Simulation summary

r2SCAN+U predicts that Mn3Al2Si3O12 in Ia-3d (remark: the magnetic order is undecided) has a maximum local moment m_max of 4.36 μ_B, a magnetization of 0.00 T and a ferromagnetic stabilization energy relative to the lowest competing magnetic order of -3 meV per magnetic atom.

r2SCAN predicts that Nb6NiLi5O18 in P3 (remark: the magnetic order is undecided) has a maximum local moment m_max of 1.49 μ_B, a magnetization of 0.04 T, a magnitude of the spin polarization at the Fermi level of 99 % and a ferromagnetic stabilization energy relative to the lowest competing magnetic order of 0.0 meV per magnetic atom.

r2SCAN gives Y15FeO32 in Cm (remark: the magnetic order is undecided) a maximum local moment m_max of 3.86 μ_B, a magnetization of 0.10 T and a ferromagnetic stabilization energy relative to the lowest competing magnetic order of 0.0 meV per magnetic atom.

r2SCAN+U gives VMnCuO4 in Cmcm a maximum local moment m_max of 4.20 μ_B, a magnetization of 0.00 T and a ferromagnetic stabilization energy relative to the lowest competing magnetic order of -7 meV per magnetic atom.

r2SCAN gives Ir2CaO6 in P-31m (remark: the magnetic order is undecided) a maximum local moment m_max of 0.73 μ_B and a magnetization of 0.00 T.

r2SCAN gives Bi3Ba5O11 in Amm2 a maximum local moment m_max of 0.16 μ_B, a magnetization of 0.00 T, a magnitude of the spin polarization at the Fermi level of 0.00 % and a ferromagnetic stabilization energy relative to the lowest competing magnetic order of -7 meV per magnetic atom.

r2SCAN predicts that NaMn2N3 in Cmc21 has a maximum local moment m_max of 2.30 μ_B, a magnetization of 0.00 T, a magnitude of the spin polarization at the Fermi level of 0.00 % and a ferromagnetic stabilization energy relative to the lowest competing magnetic order of -21 meV per magnetic atom.

HSE06 gives Mn8Ca8GeSi7O32 in Cm a maximum local moment m_max of 4.27 μ_B, a magnetization of 0.00 T and a ferromagnetic stabilization energy relative to the lowest competing magnetic order of -8 meV per magnetic atom.

r2SCAN gives AlNi3O6 in P-3m1 (remark: the magnetic order is undecided) a maximum local moment m_max of 1.61 μ_B, a magnetization of 0.29 T, a magnitude of the spin polarization at the Fermi level of 88 % and a ferromagnetic stabilization energy relative to the lowest competing magnetic order of 0.0 meV per magnetic atom.

r2SCAN predicts that Ni4Co2U3 in P-1 (remark: the magnetic order is undecided) has a maximum local moment m_max of 1.83 μ_B, a magnetization of 0.42 T and a magnitude of the spin polarization at the Fermi level of 47 %.

r2SCAN+rVV10 gives CrB-type GaLa (remark: the magnetic order is undecided) a maximum local moment m_max of 0.04 μ_B, a magnetization of 0.02 T, a magnitude of the spin polarization at the Fermi level of 47 % and a ferromagnetic stabilization energy relative to the lowest competing magnetic order of 1 meV per magnetic atom.

r2SCAN gives brownmillerite (AlFeCa2O5) a maximum local moment m_max of 3.76 μ_B, a magnetization of 0.00 T and a ferromagnetic stabilization energy relative to the lowest competing magnetic order of -230 meV per magnetic atom.